Computed values

compound	theory	remark	reaction enthalpy ΔHr (298 K) [kJ mol⁻¹]	reaction Gibbs free energy (T = 100 °C, p = 1 bar) [kJ mol⁻¹]	reaction Gibbs free energy (T = 200 °C, p = 1 bar) [kJ mol⁻¹]	reaction Gibbs free energy (T = 300 °C, p = 1 bar) [kJ mol⁻¹]	reaction Gibbs free energy (T = 400 °C, p = 1 bar) [kJ mol⁻¹]
gas-phase protolysis Ti(N(CH3)2)2Cl2 + HCl → Ti(N(CH3)2)Cl3 + HN(CH3)2	ωB97M-V//ωB97X-D3(BJ)	this method missed its lab check on transition metals' reaction enthalpies	-47.5	-55.8	-58.2	-60.4	-62.6